Co(CO)3(NO) adsorbed on Si-terminated CoSi2(111) precovered with 8.1 H per nm², 1.12 nm² cell
functional: rev-vdW-DF2
remark: the layer rearranges into a lower form than its reference
longest Co-C bond length within the adsorbate: 1.80 Å
C-O bond length within the adsorbate: 1.15 Å
Co-N bond length within the adsorbate: 1.65 Å
N-O bond length within the adsorbate: 1.16 Å